Computed values

compound, symmetry, method, remark, enthalpy of formation [eV atom⁻¹]
Ru5Ir3AgCu, P3m1, AM05, doubtful: it includes the strain energy of another functional's geometry, 0.17
Ga4Ge2SeS, I-4, HSE06, -, -0.35
Hf3Zr4TaN8, P3m1, r2SCAN, -, -1.86
Mn2Pd3Ag4Au2, C2/m, PET-OMat-S (machine-learned potential), -, -0.12
Ru4Bi7Pb, Cm, PBEsol, -, 0.14
Ru5NiPt2, C2/m, PBEsol, -, 0.10
Ga4BAs4Sb, R3m, PET-OMat-S (machine-learned potential), -, -0.06
Rh4As4Te3Se, R3, PET-OMAD-S (machine-learned potential), -, -0.51
Li2AgAsSe2S2, Fmm2, WC, doubtful: it includes the strain energy of another functional's geometry, -0.52
Cd2Zn2Se3Te, R3m, r2SCAN, -, -0.71
LaCoSi3, I4mm, PBEsol, -, -0.76
CdGa5Al5O16, Cm, MACE-MPA-0 (machine-learned potential), -, -2.45
PdNb2S6, C2/m, optB88-vdW, doubtful: it includes the strain energy of another functional's geometry, -1.01
CsKMgSnS4, I222, r²SCAN+rVV10, -, -1.28
Ba4La4Sb3As, Amm2, r²SCAN+SOC, -, -1.08
Ti3MoRh, Cmcm, r2SCAN, -, -0.45
Zn2ZrTiSn2O10, Cm, PBEsol, -, -2.17
Ba4CaTe5, R-3m, HSE06, -, -1.99
La6RhCo, R-3, PBEsol, -, -0.17
La2OSe2, Cmc21, HSE06, -, -2.74
Al6Sb5As, P-62m, MACE-MPA-0 (machine-learned potential), -, -0.01
SrGa5, P6/mmm, PET-OMAD-S (machine-learned potential), -, -0.28
NbPdZn2, P4/mmm, PET-MAD-S 1.6 (machine-learned potential), -, -0.31
LaPtPdIn, P63mc, PET-OMAD-S (machine-learned potential), -, -0.83
SnPb2P2Se6, P3, PBEsol, -, -0.24
Nb2VW9, Immm, PBEsol, -, -0.07
Pd2InAl, P4/mmm, r2SCAN, -, -0.74
Pd2AuSi4, R-3m, PET-OMAD-S (machine-learned potential), -, -0.28
Ca4PbTe5, I4/mmm, PET-MAD-S 1.6 (machine-learned potential), -, -1.65
CaYZn4, Immm, PET-OMat-S (machine-learned potential), -, -0.34
Sb3AsSe6, P21/m, r²SCAN+D3(BJ), -, -0.20
Li6Be3SiGe2, Imm2, PBEsol, -, -0.21